Relaxed structures from a DFT study of an O vacancy holding one H in amorphous Ga-Zn oxide (Ga:Zn = 1:5)

They can include metastable forms and reference structures, such as a clean host or a free molecule. Learned potentials proposed many of the starting structures, and made any amorphous part.

A periodic cell (Ga12HO77Zn60, charge +1), relaxed in r2SCAN:
150
Lattice="12.2873 0 0 0 12.2873 0 0 0 12.2873" pbc="T T T"
O 7.245 8.611 0.081
Zn 10.688 3.521 0.215
Zn 8.659 0.931 0.318
O 9.777 6.983 0.328
Zn 11.371 0.434 0.435
O 0.842 6.168 0.368
O 5.084 10.905 0.489
O 2.317 3.422 0.58
Zn 3.868 9.575 0.7
Zn 2.178 11.938 0.677
Zn 8.904 5.242 0.93
O 4.323 6.184 0.902
O 3.529 1.046 0.959
O 10.213 1.934 1.14
O 0.075 8.773 1.155
Zn 5.531 4.738 1.368
Zn 9.29 10.377 1.368
O 7.845 11.748 1.422
Zn 1.604 7.485 1.548
Zn 1.458 4.763 1.621
O 7.279 5.768 1.79
Zn 10.732 7.845 1.797
O 10.78 11.514 1.803
Zn 4.786 12.184 1.834
Zn 7.426 7.849 1.899
O 3.073 8.559 2.03
Zn 2.721 2.354 2.227
Zn 12.126 10.252 2.417
Zn 4.488 7.221 2.473
O 9.102 8.792 2.477
O 1.442 11.368 2.506
Zn 11.291 2.613 2.62
O 4.394 3.574 2.728
O 0.767 3.354 2.83
O 5.868 8.507 2.769
O 2.013 6.064 3.035
O 5.839 0.892 3.133
Ga 7.385 12.147 3.221
Zn 2.513 9.921 3.316
O 4.148 10.994 3.498
O 11.095 7.043 3.581
Zn 10.351 11.986 3.719
Ga 5.523 2.593 3.821
O 7.008 3.608 3.834
Zn 3.475 5.001 3.83
Zn 6.934 5.554 3.778
O 11.624 1.169 3.935
Zn 1.098 0.33 3.991
O 8.743 0.768 4.007
O 2.647 1.498 4.02
Ga 5.407 9.713 4.014
Zn 10.1 5.468 4.099
O 5.051 6.103 4.114
O 10.244 3.544 4.183
Zn 0.693 6.941 4.181
O 11.162 10.218 4.206
Zn 9.874 8.668 4.275
O 6.982 10.66 4.274
Zn 8.463 2.655 4.476
O 1.453 8.794 4.513
Zn 1.429 3.088 4.627
O 8.48 6.343 4.603
Zn 4.002 0.265 4.732
Ga 11.035 2.268 5.354
O 2.855 4.119 5.501
O 4.582 8.872 5.486
O 5.079 2 5.582
Zn 0.373 10.078 5.566
Zn 4.911 6.928 5.843
O 0.43 6.095 5.883
O 0.96 12.052 5.918
Zn 2.595 8.401 6.044
O 0.222 2.905 6.123
O 9.034 8.849 6.113
Zn 7.628 10.315 6.05
O 10.386 0.847 6.398
Zn 8.152 6.933 6.389
O 8.606 2.851 6.503
O 4.304 11.669 6.478
Ga 3.807 2.921 6.585
Zn 1.892 5.293 6.845
Zn 11.2 6.306 6.813
O 7.49 12.106 6.799
Zn 5.735 0.602 7.037
O 3.194 6.806 6.984
O 6.374 6.645 7.096
Ga 11.835 12.273 7.126
Ga 8.71 1.102 7.168
O 1.839 9.732 7.206
Zn 4.69 9.924 7.195
O 11.508 10.481 7.171
Zn 2.458 11.715 7.231
O 2.805 1.63 7.451
O 9.486 5.819 7.483
Ga 10.12 9.363 7.526
O 6.625 9.495 7.583
Zn 1.035 2.376 7.803
Ga 8.885 4.043 7.904
O 4.298 3.994 7.975
O 11.252 7.967 7.989
Zn 5.749 5.121 8.171
O 1.257 4.234 8.426
Zn 5.966 7.95 8.632
Zn 0.515 9.234 8.564
O 12.18 0.942 8.679
O 5.634 1.037 8.929
O 7.353 4.28 8.941
Zn 3.129 7.389 8.869
O 4.271 9.004 8.908
O 9.377 10.287 8.908
O 8.684 1.179 8.978
O 10.209 3.539 9.025
Zn 7.453 10.411 8.955
Zn 3.72 1.087 9.234
O 2.589 11.741 9.241
Zn 10.316 6.833 9.281
Zn 2.981 4.084 9.432
Zn 11.936 4.235 9.505
Zn 10.475 1.729 9.807
O 5.725 6.448 9.837
O 8.659 7.536 9.883
Ga 7.148 0.742 9.956
O 1.595 8.352 9.994
Zn 3.042 10.015 10.037
O 2.988 5.894 10.145
Zn 7.561 5.985 10.062
Zn 0.867 12.135 10.074
O 12.067 10.434 10.165
O 11.697 6.019 10.284
O 2.918 2.405 10.395
Ga 10.253 10.855 10.441
O 7.259 11.292 10.552
Zn 6.862 3.446 10.793
H 9.106 4.345 10.775
Zn 1.281 6.545 10.769
O 11.791 2.942 11.025
O 10.123 0.265 11.155
O 8.389 4.689 11.343
Zn 4.552 5.912 11.34
O 7.332 1.739 11.48
Zn 1.278 2.432 11.58
Ga 8.825 8.227 11.581
Zn 0.635 9.395 11.639
O 5.326 3.985 11.797
O 9.805 9.749 11.831
O 0.804 0.53 11.907
O 2.391 10.267 11.886
Zn 3.978 2.627 12.071
Zn 11.284 5.79 12.199
Zn 6.824 10.504 12.264

A periodic cell (Ga12HO77Zn60, charge +1), relaxed in HSE06:
150
Lattice="12.2873 0 0 0 12.2873 0 0 0 12.2873" pbc="T T T"
O 7.256 8.627 0.08
Zn 10.701 3.504 0.197
Zn 8.658 0.94 0.329
O 9.782 6.991 0.326
Zn 11.361 0.428 0.426
O 0.846 6.168 0.362
O 5.1 10.879 0.525
O 2.301 3.41 0.592
Zn 3.869 9.557 0.686
Zn 2.175 11.934 0.672
Zn 8.894 5.267 0.934
O 4.351 6.219 0.896
O 3.527 1.041 0.954
O 10.221 1.935 1.144
O 0.081 8.771 1.157
Zn 5.527 4.756 1.367
Zn 9.278 10.379 1.357
O 7.848 11.756 1.424
Zn 1.433 4.754 1.622
Zn 1.608 7.476 1.557
O 7.275 5.781 1.806
Zn 10.733 7.848 1.798
O 10.774 11.509 1.798
Zn 4.785 12.186 1.829
Zn 7.421 7.871 1.896
O 3.077 8.557 2.032
Zn 2.729 2.348 2.227
Zn 12.122 10.257 2.412
Zn 4.495 7.229 2.485
O 9.108 8.798 2.476
O 1.441 11.36 2.506
Zn 11.273 2.613 2.642
O 4.394 3.574 2.731
O 0.75 3.352 2.835
O 5.878 8.503 2.805
O 2.002 6.058 3.032
O 5.841 0.895 3.124
Ga 7.381 12.152 3.212
Zn 2.511 9.913 3.31
O 4.139 10.997 3.507
O 11.09 7.032 3.578
Zn 10.345 11.985 3.706
Ga 5.524 2.591 3.812
O 7.009 3.594 3.826
Zn 3.474 5.003 3.829
Zn 6.93 5.541 3.786
O 11.621 1.156 3.94
Zn 1.098 0.325 3.99
O 8.728 0.75 4.036
O 2.645 1.49 4.017
Ga 5.394 9.724 4.016
Zn 10.1 5.458 4.107
O 5.045 6.101 4.122
O 10.233 3.527 4.216
Zn 0.688 6.934 4.192
O 11.161 10.219 4.201
Zn 9.889 8.667 4.268
O 6.957 10.685 4.284
Zn 8.449 2.647 4.511
O 1.448 8.791 4.519
Zn 1.434 3.08 4.622
O 8.479 6.31 4.622
Zn 4.007 0.267 4.738
Ga 11.047 2.251 5.354
O 2.861 4.109 5.494
O 4.569 8.877 5.482
O 5.088 1.997 5.575
Zn 0.37 10.079 5.564
Zn 4.907 6.935 5.849
O 0.406 6.057 5.871
O 0.958 12.046 5.92
Zn 7.62 10.282 6.026
O 0.233 2.878 6.114
Zn 2.595 8.416 6.05
O 9.047 8.842 6.11
O 10.378 0.863 6.42
Zn 8.154 6.915 6.397
O 8.539 2.83 6.532
O 4.313 11.671 6.489
Ga 3.821 2.925 6.578
Zn 1.888 5.286 6.829
Zn 11.206 6.318 6.834
O 7.508 12.042 6.924
Zn 5.737 0.605 7.049
O 3.176 6.809 6.979
O 6.371 6.649 7.097
Ga 11.83 12.267 7.118
Ga 8.707 1.098 7.198
O 1.832 9.734 7.218
Zn 4.709 9.919 7.192
O 11.499 10.481 7.157
Zn 2.461 11.709 7.233
O 2.823 1.638 7.444
O 9.489 5.805 7.49
Ga 10.121 9.363 7.523
O 6.629 9.492 7.574
Zn 1.047 2.366 7.792
Ga 8.88 4.032 7.911
O 4.311 4.005 7.955
O 11.247 7.971 7.992
Zn 5.763 5.129 8.181
O 1.258 4.225 8.414
Zn 5.99 7.973 8.643
Zn 0.514 9.229 8.572
O 12.191 0.925 8.665
Zn 7.495 10.6 8.803
O 5.635 1.082 8.928
Zn 3.138 7.387 8.866
O 4.274 8.998 8.905
O 9.394 10.291 8.905
O 8.676 1.188 9.002
O 10.234 3.512 8.976
O 7.363 4.287 8.958
Zn 3.717 1.098 9.229
O 2.594 11.748 9.242
Zn 10.319 6.831 9.283
Zn 2.986 4.085 9.403
Zn 11.937 4.228 9.499
Zn 10.49 1.721 9.798
O 5.734 6.462 9.838
O 8.675 7.525 9.899
Ga 7.13 0.775 9.974
O 1.594 8.346 10
Zn 3.047 10.019 10.021
O 2.995 5.89 10.138
Zn 7.562 5.992 10.065
Zn 0.866 12.126 10.07
O 12.069 10.428 10.169
O 11.705 6.009 10.271
O 2.922 2.417 10.392
Ga 10.26 10.851 10.438
O 7.197 11.31 10.49
Zn 6.857 3.461 10.819
H 9.096 4.357 10.806
Zn 1.29 6.534 10.764
O 11.8 2.93 11.008
O 10.121 0.256 11.15
Zn 4.552 5.915 11.336
O 8.377 4.699 11.36
O 7.328 1.754 11.499
Zn 1.284 2.417 11.575
Ga 8.828 8.233 11.581
Zn 0.653 9.39 11.637
O 5.316 3.992 11.807
O 9.799 9.755 11.823
O 0.8 0.519 11.904
O 2.408 10.263 11.878
Zn 3.962 2.638 12.073
Zn 11.289 5.804 12.184
Zn 6.806 10.511 12.193
